Calculated properties

With transition-state theory on HSE06-D3(BJ)//r2SCAN+rVV10, we obtain for the reaction GeH3Cl(g) → GeH3* + Cl* (dissociative adsorption; GeH3 goes to the Ge rest atom and Cl to the Ge adatom) at an adatom and the nearest rest atom (bare Ge and bare Ge) on clean Ge(111)-(2×2) with adatoms (1.66 nm² cell) (remark: r2SCAN+rVV10 missed its lab check on barriers) a log rate (base 10, s⁻¹ per free site) with the gas at 1 Torr as the initial state, at 300 °C of 3.7, a log rate (base 10, s⁻¹ per free site) with the gas at 1 Torr as the initial state, at 400 °C of 3.4, a log rate (base 10, s⁻¹ per free site) with the gas at 1 Torr as the initial state, at 500 °C of 3.2, a log10 k_ads→TS (k in s⁻¹) at 300 °C of 9.6, a log10 k_ads→TS (k in s⁻¹) at 400 °C of 9.8 and a log10 k_ads→TS (k in s⁻¹) at 500 °C of 10.0. With DD-RSH-CAM, we obtain for a Rh_Ga center in ordered Ga0.875Al0.125As [F-43m] (an ordered alloy, on the 4a site with 4 As neighbours at a mean 2.46 Å) a shortest Rh–As bond length, q = +2 of 2.34 angstrom, a distance of the Rh atom from the lattice site, charge +2 of 0.09 angstrom, a shortest Rh–As bond length, q = +1 of 2.37 angstrom, a distance of the Rh atom from the lattice site, charge +1 of 0.02 angstrom, a shortest Rh–As bond length, q = 0 of 2.35 angstrom and a distance of the Rh atom from the lattice site, charge 0 of 0.12 angstrom. With harmonic transition-state theory on rev-vdW-DF2, we obtain for the reaction TiCpCl3* → TiCpCl2* + Cl* on Si/Ti-terminated Ti5Si3(0001) (remark: this method missed its lab check on barriers; the program warned about an electronic state; an adsorbate's ring lies on the surface, and has nearly left its metal; the path may rise further; it probably has a faster way to split; only an estimate, as no saddle converged) a common logarithm of the rate constant of the back reaction in s⁻¹ per site, at 300 °C and unit coverages of -11.2. With DFT (r2SCAN), we obtain for the C_Si defect near the polar-face SiO2/4H-SiC interface (1.4 Å into the 4H-SiC from interface 2, the C face, (000-1), of 4H-SiC against SiO2) (remark: one site in one model; one charge is only metastable; the same calculation in HSE06 missed its lab check) an ε(+1/0) − E_VBM, 4H-SiC of -0.28 eV and an ε(0/-1) − E_VBM, 4H-SiC of 3.00 eV. Calculations on Al dissolved in NiSi2 [Fm-3m] (rich limits set by the pure elements or spontaneous vacancies, ignoring other compounds) with optB86b-vdW on r2SCAN geometries (remark: the same calculation in r2SCAN missed its lab check; this route is in doubt) yield a Q (V_Si mechanism, equilibrium, Ni-rich, from the most stable site) of 1.36 eV and an activation energy for Si-vacancy-mediated diffusion at equilibrium under Si-rich conditions, referenced to the most stable site of 1.85 eV. With HISS + transition-state theory with r2SCAN prefactors, we obtain for fluorine interstitial (F_i) in amorphous In-Ga oxide with In:Ga = 3:1 (mean over sites) (remark: a learned potential made the glass; not checked against measurements; a lower hop is often missed; one hop doesn't show how mobile it is) a log10 of the lowest-barrier hop rate per second, charge -1, F moving to another site, at 100 °C of -0.7, a log10 of the lowest-barrier hop rate per second, charge -1, F moving to another site, at 250 °C of 3.2 and a log10 of the lowest-barrier hop rate per second, charge -1, F moving to another site, at 400 °C of 5.3. Calculations on interstitial H paired with Mn substituting for Ir in Ir [Fm-3m] (108-site supercell) with PBEsol on rescaled r2SCAN geometries (remark: not checked against measurements) yield a binding energy (most stable structure identified, positive for attraction and negative for repulsion) of 0.162 eV. With HISS, we obtain for an interfacial O-vacancy–NH complex at the orthorhombic Hf0.5Zr0.5O2(100)/amorphous Al2O3 interface (0.7 Å into the amorphous Al2O3 from interface 1) (remark: one site in one model; not checked against measurements) a binding energy of NH at the defect relative to a free NH radical (positive if bound), same charge +1 before and after of 3.52 eV, a binding energy of NH at the defect relative to a free NH radical (positive if bound), same charge 0 before and after of 6.43 eV and a binding energy (positive if bound) relative to a free NH radical (Fermi level at the CBM of orthorhombic Hf0.5Zr0.5O2) of 6.43 eV. With r2SCAN molecular dynamics, we obtain for the recoil ejection of Cu from the surface of clean Cu(111) + 6.1 O/nm² (kick along the outward normal to the Cu atom, which has 9 Cu-Cu and 1 Cu-O bonds to the surface and lies 1.13 Å below the highest atom, 0.66 nm² cell at 0 K) (remark: not checked against measurements) an outward E_kin of Cu after escape (estimate for 7.139 eV recoil) of 0.37 eV and an outward E_kin of Cu after escape (estimate for 7.497 eV recoil) of 1.01 eV. With HSE06 on r2SCAN geometries, we obtain for a Ga atom (with a share of the trapped electrons; neighbours O at 1.88, 1.93 and 2.01 Å; nearest metal Zn at 2.54 Å; 1.52 Å from the defect) at an O vacancy (charge 0; the missing O was bonded to 1 In, 2 Ga and 1 Zn; nearest metals Ga at 1.5 Å, Zn at 1.8 Å, In at 2.3 Å, Ga at 2.8 Å and Zn at 3.1 Å) in amorphous In-Ga-Zn-O (In:Ga:Zn = 1:4:1) (remark: such values missed their lab check; a learned potential made the glass) a ⁷¹Ga quadrupole coupling constant (C_Q) of -27.5 MHz and an electric field gradient asymmetry parameter of 0.48. Calculations on the aqueous reaction H3PO4 + Zr(OH)3(OZrF(OH)2) → ZrF(OH)2(OP(O)(OH)2) + Zr(OH)4 (undissociated molecules at 1 mol/L in pure water, no explicit solvent) with DLPNO-CCSD(T)/CBS//B3LYP-D4 plus ωB97M-V/SMD solvation (remark: checked against only a few measurements) yield a Gibbs free energy of reaction at 25 °C of -6.8 kJ/mol. Calculations on the etch step *Zr + *OH + HCl(g) → *Zr-Cl + H2O(g) (HCl turning OH into H2O; once the site has reacted with 1 HCl) on clean monoclinic ZrO2(001) surface (1.07 nm² cell) with rev-vdW-DF2//r2SCAN+rVV10 (remark: not checked against measurements; a lower path may exist; the reference surface relaxed to a lower form; the surface is metastable, as it has a lower form) yield an Ea from an intermediate of 0.38 eV, a transition-state energy relative to the separated reactants of -0.17 eV and a reverse activation barrier measured from an intermediate state of 0.36 eV.